Calculated properties

Calculations on a Zn atom (with a share of the trapped electrons; neighbours O at 2.01, 2.02, 2.10 and 2.45 Å; nearest metal Zn at 2.61 Å; 1.61 Å from the defect) at an O vacancy (charge 0; the missing O was bonded to 4 Zn; nearest metals Zn at 1.5 Å, Zn at 1.6 Å, Zn at 1.9 Å, Zn at 2.2 Å and Zn at 3.1 Å) in amorphous Ga-Zn oxide (Ga:Zn = 1:2) with r²SCAN (remark: a learned potential made the glass) yield a gain of s electrons in the atom's sphere (relative to the same atom without the defect) of 0.06.
With r²SCAN, we obtain for a Ga atom (with a share of the trapped electrons; neighbours O at 1.90, 1.90 and 1.96 Å; nearest metal Ga at 2.64 Å; 1.52 Å from the defect) at an O vacancy (charge 0; the missing O was bonded to 3 Ga; nearest metals Ga at 1.5 Å, Ga at 1.8 Å, Ga at 2.4 Å, Zn at 3.2 Å and Ga at 3.5 Å) in amorphous Ga-Zn oxide (Ga:Zn = 5:1) (remark: a learned potential made the glass) a gain of s electrons in the atom's sphere (relative to the same atom without the defect) of 0.10.
With r²SCAN, we obtain for a Ga atom (with a share of the trapped electrons; neighbours O at 1.96, 1.96 and 1.99 Å; nearest metal Zn at 2.32 Å; 2.84 Å from the defect) at interstitial H (charge -1; as a hydroxyl; nearest metals In at 2.6 Å, Ga at 2.8 Å, In at 2.9 Å, Ga at 3.0 Å and In at 3.1 Å) in In-Ga-Zn oxide (amorphous, 2:3:1 metal atomic ratio) (remark: a learned potential made the glass; metals trap two of the electrons, and in HSE06 such forms are almost never as stable as charge +1; includes a lasting rearrangement of the glass) a gain of s electrons in the atom's sphere (relative to the same atom without the defect) of 0.24.
With r²SCAN, we obtain for an In atom (with a share of the trapped electrons; neighbours O at 2.13, 2.14, 2.14, 2.19 and 2.38 Å; nearest metal Zn at 2.88 Å; 2.39 Å from the defect) at an O vacancy holding one H (charge -1; as H on metal; the missing O was bonded to 2 In, 1 Ga and 1 Zn; nearest metals In at 1.7 Å, Ga at 2.0 Å, In at 2.4 Å, Zn at 2.7 Å and Zn at 3.4 Å) in a-InGaZnO4 at a low density of 4.75 g/cm³ (remark: a learned potential made the glass; it may ionize in a larger cell; metals trap two of the electrons, and in HSE06 such forms are almost never as stable as charge +1) a gain of s electrons in the atom's sphere (relative to the same atom without the defect) of 0.05.
With r²SCAN, we obtain for a Ga atom (with a share of the trapped electrons; neighbours O at 1.87, 1.89 and 1.92 Å; nearest metal Ga at 2.46 Å; 1.53 Å from the defect) at an O vacancy (charge 0; the missing O was bonded to 3 Ga; nearest metals Ga at 1.4 Å, Ga at 1.5 Å, Ga at 2.8 Å, Ga at 3.2 Å and Ga at 3.3 Å) in amorphous form of Ga2O3 (remark: a learned potential made the glass) a gain of s electrons in the atom's sphere (relative to the same atom without the defect) of 0.07.
Calculations on an In atom (with a share of the trapped electrons; neighbours O at 2.04, 2.08, 2.18 and 2.24 Å; H at 2.27 Å; nearest metal In at 2.97 Å; 2.27 Å from the defect) at an O vacancy holding one H (charge -1; as H on metal; the missing O was bonded to 1 In, 2 Ga and 1 Zn; nearest metals Ga at 1.8 Å, Ga at 2.2 Å, In at 2.5 Å, Ga at 3.0 Å and Zn at 3.2 Å) in In-Ga-Zn oxide (amorphous, 3:2:1 metal atomic ratio) with r²SCAN (remark: a learned potential made the glass; it may ionize in a larger cell; metals trap two of the electrons, and in HSE06 such forms are almost never as stable as charge +1; includes a lasting rearrangement of the glass) yield a gain of s electrons in the atom's sphere (relative to the same atom without the defect) of 0.07.
Calculations on a Ga atom (with a share of the trapped electrons; neighbours O at 1.88, 1.91 and 2.06 Å; nearest metal In at 2.65 Å; 1.59 Å from the defect) at an O vacancy with one H 2.9 Å away (charge -1; as H on metal; the missing O was bonded to 2 In, 1 Ga and 1 Zn; the metals nearest to the vacant site are Ga at 1.6 Å, In at 1.9 Å, Zn at 2.3 Å, In at 2.3 Å and Zn at 3.0 Å) in amorphous In-Ga-Zn oxide (In:Ga:Zn = 2:1:1) with r²SCAN (remark: a learned potential made the glass; it may ionize in a larger cell; metals trap two of the electrons, and in HSE06 such forms are almost never as stable as charge +1) yield a gain of s electrons in the atom's sphere (relative to the same atom without the defect) of 0.13.
With r²SCAN, we obtain for an In atom (with a share of the trapped electrons; neighbours O at 2.17, 2.21, 2.24, 2.32 and 2.33 Å; nearest metal Ga at 2.66 Å; 1.94 Å from the defect) at an O vacancy holding one H (charge -1; as H on metal; the missing O was bonded to 1 In and 2 Ga; nearest metals Ga at 1.7 Å, In at 1.9 Å, Ga at 2.1 Å, Ga at 3.1 Å and Ga at 3.6 Å) in In-Ga-O in the amorphous phase (In:Ga at. ratio 1:5) (remark: a learned potential made the glass; metals trap two of the electrons, and in HSE06 such forms are almost never as stable as charge +1) a gain of s electrons in the atom's sphere (relative to the same atom without the defect) of 0.07.
With r²SCAN, we obtain for a Ga atom (with a share of the trapped electrons; neighbours O at 1.93, 1.94, 1.97 and 2.06 Å; nearest metal In at 2.72 Å; 1.79 Å from the defect) at an O vacancy with one H 3.3 Å away (charge -1; as H on metal; the missing O was bonded to 2 Ga and 1 Zn; the metals nearest to the vacant site are In at 1.5 Å, Ga at 1.8 Å, Zn at 2.1 Å, In at 3.2 Å and Ga at 3.3 Å) in amorphous In-Ga-Zn oxide (In:Ga:Zn = 1:2:1) (remark: a learned potential made the glass; metals trap two of the electrons, and in HSE06 such forms are almost never as stable as charge +1) a gain of s electrons in the atom's sphere (relative to the same atom without the defect) of 0.07.
Calculations on a Ga atom (with a share of the trapped electrons; neighbours O at 1.84, 1.86 and 1.94 Å; nearest metal Zn at 2.65 Å; 1.41 Å from the defect) at an O vacancy (charge 0; the missing O was bonded to 1 In, 1 Ga and 2 Zn; nearest metals Ga at 1.4 Å, Zn at 1.6 Å, Zn at 1.7 Å, In at 2.7 Å and Zn at 3.3 Å) in In-Ga-Zn oxide (amorphous, 5:1:6 metal atomic ratio) with r²SCAN (remark: a learned potential made the glass) yield a gain of s electrons in the atom's sphere (relative to the same atom without the defect) of 0.06.
With r²SCAN, we obtain for a Ga atom (with a share of the trapped electrons; neighbours O at 1.87, 1.89 and 1.94 Å; nearest metal Ga at 2.43 Å; 1.31 Å from the defect) at an O vacancy (charge 0; the missing O was bonded to 3 Ga; nearest metals Ga at 1.3 Å, Ga at 1.8 Å, Ga at 2.9 Å, Zn at 3.4 Å and Ga at 3.5 Å) in Ga-Zn-O in the amorphous phase (Ga:Zn at. ratio 2:1) (remark: a learned potential made the glass; includes a lasting rearrangement of the glass) a gain of s electrons in the atom's sphere (relative to the same atom without the defect) of 0.07.
With r²SCAN, we obtain for a Ga atom (with a share of the trapped electrons; neighbours O at 1.84 and 2.07 Å; nearest metal In at 2.75 Å; 0.8 Å from the defect) at an O vacancy with one H 2.7 Å away (charge -1; as H on metal; the missing O was bonded to 1 In and 2 Ga; the metals nearest to the vacant site are Ga at 0.8 Å, In at 2.3 Å, Ga at 2.8 Å, Ga at 3.2 Å and Ga at 3.5 Å) in In-Ga-O in the amorphous phase (In:Ga at. ratio 1:2) (remark: a learned potential made the glass; metals trap two of the electrons, and in HSE06 such forms are almost never as stable as charge +1) a gain of s electrons in the atom's sphere (relative to the same atom without the defect) of 0.29.
Calculations on an In atom (with a share of the trapped electrons; neighbours O at 2.08, 2.11 and 2.14 Å; nearest metal In at 2.76 Å; 1.56 Å from the defect) at an O vacancy with one H 3.6 Å away (charge -1; as H on metal; the missing O was bonded to 2 In and 1 Zn; the metals nearest to the vacant site are In at 1.6 Å, In at 2.1 Å, In at 2.2 Å, Zn at 2.6 Å and Zn at 3.1 Å) in In-Ga-Zn oxide (amorphous, 3:1:1 metal atomic ratio) with r²SCAN (remark: a learned potential made the glass; it may ionize in a larger cell; metals trap two of the electrons, and in HSE06 such forms are almost never as stable as charge +1) yield a gain of s electrons in the atom's sphere (relative to the same atom without the defect) of 0.16.
With r²SCAN, we obtain for a Zn atom (with a share of the trapped electrons; neighbours O at 2.00, 2.06 and 2.16 Å; nearest metal Ga at 2.45 Å; 2.4 Å from the defect) at an O vacancy holding one H (charge -1; as H on metal; the missing O was bonded to 2 In and 2 Zn; nearest metals In at 2.2 Å, In at 2.3 Å, Zn at 2.4 Å, Ga at 2.9 Å and Zn at 3.0 Å) in In-Ga-Zn oxide (amorphous, 2:1:3 metal atomic ratio) (remark: a learned potential made the glass; it may ionize in a larger cell; metals trap two of the electrons, and in HSE06 such forms are almost never as stable as charge +1) a gain of s electrons in the atom's sphere (relative to the same atom without the defect) of 0.13.
With r²SCAN, we obtain for an In atom (with a share of the trapped electrons; neighbours O at 2.16, 2.18, 2.27 and 2.38 Å; nearest metal Zn at 2.67 Å; 1.72 Å from the defect) at an O vacancy with one H 2.6 Å away (charge -1; as H on metal; the missing O was bonded to 2 In and 1 Zn; the metals nearest to the vacant site are Zn at 1.7 Å, In at 1.7 Å, In at 1.9 Å, In at 3.2 Å and Zn at 3.7 Å) in In-Zn-O in the amorphous phase (In:Zn at. ratio 1:2) (remark: a learned potential made the glass; metals trap two of the electrons, and in HSE06 such forms are almost never as stable as charge +1) a gain of s electrons in the atom's sphere (relative to the same atom without the defect) of 0.10.
With r²SCAN, we obtain for a Ga atom (with a share of the trapped electrons; neighbours O at 1.87, 1.93 and 1.97 Å; nearest metal Ga at 2.58 Å; 2.96 Å from the defect) at interstitial H (charge -1; as a hydroxyl; nearest metals Zn at 2.6 Å, Ga at 2.6 Å, Zn at 2.7 Å, Zn at 2.8 Å and Ga at 2.9 Å) in Ga-Zn-O in the amorphous phase (Ga:Zn at. ratio 1:1) (remark: a learned potential made the glass; metals trap two of the electrons) a gain of s electrons in the atom's sphere (relative to the same atom without the defect) of 0.10.